Computed values

| Crystal | Case | Functional | Remark | Shortest edge of the pseudocubic cell [Å] | Middle edge of the pseudocubic cell [Å] | Longest edge of the pseudocubic cell [Å] |
|---|---|---|---|---|---|---|
| antipolar orthorhombic (Pbca) Hf0.5Zr0.5O2 with Ga on 3.12% of the cation sites and P on 3.12% of the cation sites | stress-free, one quasi-random Hf15Zr15GaPO64 cell | r2SCAN+rVV10 | not checked against measurements | 5.011 | 5.073 | 5.238 |
| monoclinic (P21/c) HfO2 with Lu on 6.25% of the cation sites and compensating vacancies on 1.56% of the O sites | clamped to the polar phase's (001) plane at -2% biaxial strain, in its own lowest orientation, one quasi-random Hf30Lu2O63 cell | DFT (LDA) | not checked against measurements | 4.888 | 5.085 | 5.311 |
| non-polar orthorhombic (Pbcn) Hf0.75Zr0.25O2 with Ba on 3.12% of the cation sites and compensating vacancies on 1.56% of the O sites | stress-free, one quasi-random Hf23Zr8BaO63 cell | DFT (r2SCAN) | not checked against measurements | 4.949 | 5.239 | 5.725 |
| Pca2₁ Hf$_{0.5}$Zr$_{0.5}$O$_2$ with 6.25% Al on cation sites, compensated by vacancies on 1.56% of O sites | in-plane cell vectors of the polar phase's (001) plane scaled by +1% biaxial strain, own orientation of lowest energy, one special quasi-random Hf$_{15}$Zr$_{15}$Al$_2$O$_{63}$ cell | DFT (LDA) | not checked against measurements | 4.950 | 5.027 | 5.230 |
| Ge-doped antipolar orthorhombic Pbca Hf$_{0.75}$Zr$_{0.25}$O$_2$ with 3.12% of the cation sites occupied by Ge | cell and ions relaxed to zero stress, single Hf$_{23}$Zr$_8$GeO$_{64}$ SQS cell | r2SCAN+rVV10 | not checked against measurements | 4.998 | 5.049 | 5.215 |
| antipolar orthorhombic (Pbca) HfO2 with Ba on 3.12% of the cation sites and W on 3.12% of the cation sites | stress-free, one quasi-random Hf30BaWO64 cell | DFT (LDA) | not checked against measurements | 4.970 | 5.021 | 5.191 |
| Sc:HfO$_2$ in the antipolar Pbca phase, 6.25 cation% Sc, with compensating V_O on 1.56% of O sites | in-plane cell vectors of the polar phase's (111) plane scaled by +2% biaxial strain, own orientation of lowest energy, one special quasi-random Hf$_{30}$Sc$_2$O$_{63}$ cell | DFT-PBEsol | not checked against measurements | 5.048 | 5.086 | 5.267 |
| antipolar orthorhombic (Pbca) Hf0.5Zr0.5O2 with Mg on 3.12% of the cation sites and compensating vacancies on 1.56% of the O sites | clamped to the polar phase's (001) plane at +1% biaxial strain, in its own lowest orientation, one quasi-random Zr16Hf15MgO63 cell | r2SCAN+rVV10 | not checked against measurements | 4.981 | 5.088 | 5.294 |
| tetragonal (P42/nmc) phase of Hf$_{0.25}$Zr$_{0.75}$O$_2$ doped with La on 6.25% of cation sites, with 1.56% of the O sites vacant for charge compensation | cell and ions relaxed to zero stress, single Zr$_{23}$Hf$_7$La$_2$O$_{63}$ SQS cell | DFT-PBEsol | not checked against measurements | 5.105 | 5.105 | 5.197 |
| Ba/Ta co-doped orthorhombic Pbcn HfO$_2$ with 3.12% Ba and 6.25% Ta on the cation sites | cell and ions relaxed to zero stress, single Hf$_{29}$Ta$_2$BaO$_{64}$ SQS cell | DFT-PBEsol | not checked against measurements | 4.920 | 5.203 | 5.707 |
| (Ca, Ta) co-doped monoclinic Hf$_{0.5}$Zr$_{0.5}$O$_2$ (P21/c) with 6.25% Ca and 12.5% Ta on the cation sites | cell and ions relaxed to zero stress, single Hf$_{13}$Zr$_{13}$Ta$_4$Ca$_2$O$_{64}$ SQS cell | DFT-PBEsol | not checked against measurements | 5.112 | 5.191 | 5.276 |
| antipolar orthorhombic (Pbca) ZrO2 with S on 6.25% of the anion sites | Zr$_{32}$O$_{60}$S$_4$ periodic cell, no epitaxial constraint, relaxed lattice | DFT-PBEsol | not checked against measurements | 5.067 | 5.122 | 5.328 |
| antipolar o-Hf$_{0.5}$Zr$_{0.5}$O$_2$ (Pbca) with 6.25% of cation sites occupied by La and 6.25% by Ta | in-plane cell vectors of the polar phase's (001) plane scaled by +2% biaxial strain, own orientation of lowest energy, one special quasi-random Hf$_{14}$Zr$_{14}$La$_2$Ta$_2$O$_{64}$ cell | r2SCAN+rVV10 | not checked against measurements | 4.966 | 5.180 | 5.378 |
| Pca2₁ HfO$_2$ with 6.25% Er on cation sites, compensated by vacancies on 1.56% of O sites | in-plane cell vectors of the polar phase's (001) plane scaled by +2% biaxial strain, own orientation of lowest energy, one special quasi-random Hf$_{30}$Er$_2$O$_{63}$ cell | DFT (LDA) | not checked against measurements | 4.928 | 5.091 | 5.297 |
| Y:HfO$_2$ in the antipolar Pbca phase, 6.25 cation% Y, with compensating V_O on 1.56% of O sites | in-plane cell vectors of the polar phase's (001) plane scaled by +3% biaxial strain, own orientation of lowest energy, one special quasi-random Hf$_{30}$Y$_2$O$_{63}$ cell | DFT (r2SCAN) | not checked against measurements | 4.924 | 5.197 | 5.419 |
| Sc/W co-doped orthorhombic Pbcn HfO$_2$ with 12.5% Sc and 6.25% W on the cation sites | cell and ions relaxed to zero stress, single Hf$_{26}$Sc$_4$W$_2$O$_{64}$ SQS cell | DFT (r2SCAN) | not checked against measurements | 4.884 | 5.211 | 5.740 |